DFT results

compound & space group & case & method & remark & result & lab value \\
\hline
tetragonal Ag$_2$SHCl & P4mm & - & r2SCAN+rVV10 shifted to the HSE06 gap & - & refractive index at 589 nm (across c) 2.31; refractive index at 589 nm (along c) 2.16 & - \\
La5YN6 & C2/m & - & r2SCAN & - & elastic constant (C46) -2.6 GPa & - \\
monoclinic Zn$_7$Ni$_3$ & C2/m & - & r2SCAN & - & interband ε2 (0.5 eV) 56; interband ε2 (0.75 eV) 23; interband ε2 (1 eV) 18; interband ε2 (1.25 eV) 12; interband ε2 (1.5 eV) 9.6; interband ε2 (2 eV) 9.5 & - \\
monoclinic AuHgTlTe$_2$ & P2/c & - & r2SCAN+rVV10 & - & energy of formation -0.14 eV per atom & - \\
monoclinic C$_{14}$H$_{11}$N$_3$S & C2 & - & r2SCAN+rVV10 & - & calculated band gap 2.51 eV & - \\
C17H14O3 & Cmc21 & - & r2SCAN+rVV10 & - & mean electron mass 4.80 electron masses & - \\
orthorhombic In$_2$Pt$_2$Sc & Pmmn & - & r2SCAN & - & field gradient Vzz (Sc) -2.02 ×10²¹ V/m²; field gradient's asymmetry (Sc) 0.72; quadrupole coupling size (Sc) 10.7 MHz; highest NQR line (Sc) 2.17 MHz & - \\
tetragonal Mg$_4$ScLa$_5$ & P4/mmm & - & r2SCAN & - & energy of formation -0.08 eV per atom & - \\
Zn5In & C2/m & - & r2SCAN & - & energy of formation 0.08 eV per atom & - \\
rhombohedral Zr$_2$HfMg & R$\bar{3}$m & - & r2SCAN & - & absorption of a small sphere in water (400 to 700 nm) 15 μm²/μm³; absorption of a small sphere in water (700 to 1350 nm) 5.6 μm²/μm³ & - \\
rhombohedral lanthanum sesquioxide & R$\bar{3}$c & - & r2SCAN shifted to the HSE06 gap & - & refractive index at long wavelengths 1.99; electronic permittivity 3.95; refractive index at 589 nm 2.03; birefringence at long wavelengths 0.027; birefringence at 589 nm 0.027; Abbe number 36 & La2O3 (P-3m1): electronic permittivity = 4 (refractive index squared); La2O3 (phase not stated): refractive index = 1.88 (at 525 nm, approximate, for 500-550 nm) \\
Sr₂HfIrO₆ & Fm3̄m & - & r2SCAN & - & bulk modulus 190 GPa & - \\
orthorhombic RuZr$_3$O & Cmcm & - & r2SCAN & - & interband ε2 (3 eV) 14; interband ε2 (5 eV) 11 & - \\
hexagonal Eu$_4$OBr$_6$ & P6$_3$mc & - & r2SCAN+rVV10 & - & other spins edge below the valence band top 3.86 eV; other spins edge above the conduction band bottom 0.46 eV & - \\
monoclinic Ni$_3$La$_3$Ge & C2/m & - & r2SCAN & - & unscreened plasma energy of free electrons 2.40 eV; least unscreened plasma energy over polarisations 1.79 eV; lowest plasmon 12.59 eV; plasmonic quality −ε1/ε2 at 633 nm 0.19; sunlight absorbed by an opaque piece 40 %; daylight through a 10 nm film 25 % & - \\
orthorhombic IrRuV$_2$ & Immm & 99Ru Mössbauer spectrum & r2SCAN & - & isomer shift against Ru metal (Ru) 0.01 mm/s; quadrupole coupling (Ru) 0.15 mm/s; field gradient Vzz (Ru) 1.92 ×10²¹ V/m²; field gradient's asymmetry (Ru) 0.90 & - \\
monoclinic Ag$_3$InAs$_2$O$_8$ & C2/m & - & r2SCAN & - & hole mass (at 13° from the normal to the ab plane) 2.6 m_e; hole mass (along b) 5.2 m_e; hole mass (at 13° from a) 11 m_e & - \\
orthorhombic AlLiNa$_2$Sb$_2$ & Ibam & - & r2SCAN+rVV10 shifted to the HSE06 gap & - & calculated onset above band gap 0.83 eV; onset of direct absorption at 10 per μm 2.40 eV; direct absorption at 589 nm 2.0 per μm; efficiency of an ideal solar cell 0.5 μm thick by direct absorption 13.7 % & - \\
tetragonal AuRh$_3$La$_2$As$_4$ & P$\bar{4}$m2 & - & r2SCAN & - & resistivity times mean free path along worst axis 33.2 ×10⁻¹⁶ Ω m² & - \\
monoclinic C$_{10}$H$_{10}$Cl$_2$N$_6$O$_2$Zn & P2$_1$/m & - & r2SCAN+rVV10 shifted to the HSE06 gap & - & onset of direct absorption at 1 per μm 3.98 eV; calculated onset above band gap 0.15 eV; onset of direct absorption at 10 per μm 4.16 eV; direct absorption at 589 nm 0.00 per μm; efficiency of an ideal solar cell 0.5 μm thick by direct absorption 0.1 % & - \\
MnTi3Te6 & R-3 & - & r2SCAN & metallic, and in good metals electrons carry most of the heat & bulk over shear modulus 1.42; longitudinal sound speed 3.56 km/s; transverse sound speed 2.14 km/s; mean sound speed 2.37 km/s; Debye temperature 237 K; minimum lattice thermal conductivity 0.49 W/(m K) & - \\
Co3Ga3Ge & R-3m & - & r2SCAN & - & absorption of a small sphere in water (400 to 700 nm) 22 μm²/μm³; absorption of a small sphere in water (700 to 1350 nm) 7.5 μm²/μm³ & - \\
trigonal W$_3$V$_4$Nb$_2$ & P$\bar{3}$m1 & - & r2SCAN & - & plasma frequency 6.26 eV; rms Fermi velocity 4.44 ×10⁵ m/s; resistivity times mean free path 6.28 ×10⁻¹⁶ Ω m²; lowest plasma frequency 5.99 eV; highest plasma frequency 6.39 eV; resistivity times mean free path along best axis 5.95 ×10⁻¹⁶ Ω m² & - \\
orthorhombic VMnF$_4$ & Cmmm & - & r2SCAN+U & - & electrons per atom (filled shells, Mn 3d) 5.1; band centre from the valence band top (filled shells, Mn 3d) -3.82 eV; electrons per atom (filled shells, V 3d) 3.4; band centre from the valence band top (filled shells, V 3d) -0.85 eV; electrons per atom (filled shells, F 2p) 5.7; band centre from the valence band top (filled shells, F 2p) -6.63 eV & - \\
orthorhombic Pt$_2$Te & Cmcm & - & r2SCAN+rVV10 & - & unscreened plasma energy of free electrons 3.63 eV; least unscreened plasma energy over polarisations 2.86 eV; lowest plasmon 14.31 eV; plasmonic quality −ε1/ε2 at 633 nm 0.18; sunlight absorbed by an opaque piece 39 %; daylight through a 10 nm film 24 % & - \\
Ba3Ir2Ga4 & C2/m & - & r2SCAN & - & mean Bader charge (Ba) 1.17 e; mean Bader charge (Ir) -1.29 e; mean Bader charge (Ga) -0.23 e & - \\
hexagonal ordered Ti$_3$In$_{0.5}$Al$_{0.5}$ & P$\bar{6}$m2 & - & r2SCAN & - & absorption of a small sphere in water (400 to 700 nm) 14 μm²/μm³; absorption of a small sphere in water (700 to 1350 nm) 5.3 μm²/μm³ & - \\
hexagonal GaAuY & P$\bar{6}$m2 & - & r2SCAN & - & volume 20.7 Å³ per atom & - \\
Ce4ReBr5 & C2/m & - & r2SCAN+U & - & states at the Fermi level per eV per atom of its element (Ce 5d) 0.50; states at the Fermi level per eV per atom of its element (Ce 4f) 0.11; states at the Fermi level per eV per atom of its element (Re 5d) 0.32; states at the Fermi level per eV per atom of its element (Br 4p) 0.039 & - \\
monoclinic Rb$_2$Cs$_3$AtO$_6$ & C2/m & - & r2SCAN & - & energy of formation -1.21 eV per atom & - \\
orthorhombic Os$_3$ZrSc$_2$Si$_3$ & Amm2 & - & r2SCAN & - & states at the Fermi level per eV per atom of its element (Sc 3d) 0.17; states at the Fermi level per eV per atom of its element (Zr 4d) 0.25; states at the Fermi level per eV per atom of its element (Os 5d) 0.38; states at the Fermi level per eV per atom of its element (Si 3p) 0.092 & - \\
MnHfTe4 & P2/m & - & r2SCAN+rVV10 & - & states at Fermi level with spin-orbit coupling 0.43 per eV per atom & - \\